First-principles data

r2SCAN, for the best-conducting or the mean polarisation predicts that Y3S4 (space group R3m) has a photon energy at which the imaginary part of the interband dielectric function reaches 1 (highest-conductivity polarization or polarization average) of 1.23 eV and a lowest plasmon energy for the electric field along the most conductive direction or averaged over directions of 1.22 eV.
r²SCAN predicts that sodium orthosilicate (Na4SiO4) (space group P-1, triclinic) has a magnetic moment of 0.0 μ_B/atom.
r2SCAN+rVV10 predicts that LiLa3Ti4O12 (space group Cm, monoclinic) has a shear modulus of 89 GPa and a Young's modulus of 230 GPa.
r²SCAN gives ZnAlON (space group Pca2_1, orthorhombic) (temperature: 300) a largest principal value of the r2SCAN BTE lattice thermal conductivity tensor at 300 K of 31.60 W/m·K, an isotropic average of the lattice thermal conductivity tensor at 300 K without isotopic disorder (phonon Boltzmann equation, r2SCAN meta-GGA) of 29.06 W/m·K, a four-phonon contribution to the total scattering rate of heat-carrying phonons at 300 K (BTE, r2SCAN) of 4.8 %, a κ-weighted median phonon MFP (r2SCAN, BTE, 300 K) of 298.6 nm, a κ_L along a at 300 K (BTE, r2SCAN) of 28.08 W/m·K and a κ_ph(300 K) parallel to b from the Peierls–Boltzmann equation at the r²SCAN level of 23.84 W/m·K.
r²SCAN predicts that ordered Sr0.5Ca0.5Al2 (space group F-43m, cubic) has an E_form of -0.3 eV per atom.
r²SCAN gives MgCd3Te4 (space group I-42m) (temperature: 300, grain: 20) a r2SCAN BTE lattice thermal conductivity along c at 300 K of 4.41 W/m·K.
r²SCAN gives Cu2TeBr (space group P4mm, tetragonal) a bulk modulus B_0 of 15 GPa.
r2SCANh predicts that wurtzite-stannite Cu2CdSiS4 (remark: without LO-TO splitting) has an ω_max(Γ) of 530 1/cm.